Computed values

hydroxylated wurtzite ZnO(0001), with 5.6 bridging OH per nm², ordered monolayer of the aminosilane C8H21NSi (O-H* + R-SiMe2(NMe2) → O-SiMe2R* + HNMe2, R = butyl), 2.22 molecules per nm², 2 per cell / rev-vdW-DF2 (remark: the polar slab has an unscreened field) / number of gauche torsions along the tails, N$_g$ 0 per cell / average number of bonds to the surface 1 per molecule / average Si–O bond length (molecule–surface) 1.65 Å
bare Ni(111), ordered monolayer of the phosphonic acid C11H26NO3P (R-PO(OH)2 → RPO3H* + ½ H2, R = 11-aminoundecyl), 3.21 molecules per nm², 1 per cell / rev-vdW-DF2 / number of gauche torsions along the tails, N$_g$ 0 per cell / average number of bonds to the surface 2 per molecule / average O–Ni bond length (molecule–surface) 1.96 Å
clean molybdenum (110) surface, ordered monolayer of the carboxylic acid C7H5F9O2 (R-COOH → RCOO* + ½ H2, R = 1H,1H,2H,2H-perfluorohexyl), 2.86 molecules/nm², 1 per cell / rev-vdW-DF2 (remark: a carboxylate has bent over, and binds through its carbon too) / number of gauche torsions along the tails, N$_g$ 0 per cell / average number of bonds to the surface 6 per molecule / average O–Mo bond length (molecule–surface) 2.17 Å / average C–Mo bond length (molecule–surface) 2.46 Å
clean tungsten (110) surface, ordered monolayer of the carboxylic acid C7H5F9O2 (R-COOH → RCOO* + ½ H2, R = 1H,1H,2H,2H-perfluorohexyl), 3.54 molecules/nm², 1 per cell / rev-vdW-DF2 (remark: a carboxylate has bent over, and binds through its carbon too) / number of gauche torsions along the tails, N$_g$ 0 per cell / average number of bonds to the surface 6 per molecule / average O–W bond length (molecule–surface) 2.17 Å / average C–W bond length (molecule–surface) 2.48 Å
bare rutile TiO2(110), ordered monolayer of the carboxylic acid C5H10O2 (R-COOH → RCOO* + H*, R = butyl, H* on a surface anion), 5.23 molecules per nm², 2 per cell / rev-vdW-DF2 (remark: sensitive to the slab's thickness; not every molecule is bonded to the surface; protons moved, so the layer isn't quite the equation's product) / number of gauche torsions along the tails, N$_g$ 0 per cell / average number of bonds to the surface 1 per molecule / average O–Ti bond length (molecule–surface) 2.06 Å
clean h-La$_2$O$_3$(0001) surface, ordered monolayer of the sulfonic acid C12H26O3S (R-SO3H → RSO3* + H*, R = dodecyl, H* on a surface anion), 4.99 molecules/nm², 2 per cell / rev-vdW-DF2 (remark: includes a rearrangement of the surface) / number of gauche torsions along the tails, N$_g$ 0 per cell / average number of bonds to the surface 4.5 per molecule / average O–La bond length (molecule–surface) 2.76 Å
bare θ-TaN(0001), Ta termination, ordered monolayer of the phosphonic acid C10H6F17O3P (R-PO(OH)2 → RPO3H* + ½ H2, R = 1H,1H,2H,2H-perfluorodecyl), 3.36 molecules/nm², 1 per cell / rev-vdW-DF2 (remark: a packing that reacted further is lower, so the layer may not last) / number of gauche torsions along the tails, N$_g$ 1 per cell / average number of bonds to the surface 3 per molecule / average O–Ta bond length (molecule–surface) 2.24 Å
(-111) face of bare monoclinic ZrO$_2$, ordered monolayer of the thiol C11H22S (R-SH → RS* + H*, R = undec-10-enyl, H* on a surface anion), 4.51 molecules/nm², 2 per cell / rev-vdW-DF2 (remark: protons moved, so the layer isn't quite the equation's product) / number of gauche torsions along the tails, N$_g$ 0 per cell / average number of bonds to the surface 1 per molecule / average S–Zr bond length (molecule–surface) 2.77 Å